tetragonal Ti$_2$NbZn in I4/mmm, #139 by HSE06 hybrid DFT -> calculated bandgap energy 0.00 eV
Al3B2As5 in Imm2, -1.5% biaxial strain in the (100) plane by HSE06 hybrid DFT -> calculated bandgap energy 1.31 eV
tetragonal Nb$_{10}$ReNi in I4/mmm, #139 by HSE06 hybrid DFT -> calculated bandgap energy 0.00 eV
trigonal C$_4$VMo$_7$ in P3m1, #156 by DFT (PBEsol) -> calculated bandgap energy 0.00 eV
Sr2ZrO4 in Pbam by r²SCAN+rVV10 -> calculated bandgap energy 4.02 eV
SnPbS2 in P-3m1 by HSE06 hybrid DFT -> calculated bandgap energy 0.00 eV; vs lab value: SnPbS2 (Pnma): optical gap 1.05 eV
monoclinic RbSbO$_2$ in C2/c, #15 by revPBE0 -> calculated bandgap energy 3.98 eV
tetragonal HfSb$_2$ in P4/nmm, #129, shear strain of +4.5% between the [110] and [001] directions by HISS+SOC -> calculated bandgap energy 0.00 eV